Computed values

Q: What does r2SCAN on HSE06 geometries give for the (O(i)–O(i)) defect complex in bixbyite In2O3 (charge +1, spin 1/2, about C1 symmetry, nucleus: In with 5 O at 2.06 to 2.20 Å, 3.02 Å from the atom with the most spin) (remark: the isotropic part lacks core polarization)?
A: The isotropic ¹¹⁵In hyperfine coupling a is -43.6 MHz and the axial ¹¹⁵In hyperfine coupling b (A∥ = a + 2b) is 2.72 MHz.

Q: What does PBEsol on HSE06 geometries give for O(i) in monoclinic InGaZnO4 (P2/m) (Ga and Zn ordered in rows, charge -1, spin 1/2, about Cs symmetry, nucleus: In with 7 O at 2.17 to 2.36 Å, 3.94 Å from the atom with the most spin) (remark: this charge is never the stable one; the state is in doubt; the isotropic part lacks core polarization)?
A: The isotropic ¹¹⁵In hyperfine coupling a is -57.1 MHz and the axial ¹¹⁵In hyperfine coupling b (A∥ = a + 2b) is 2.61 MHz.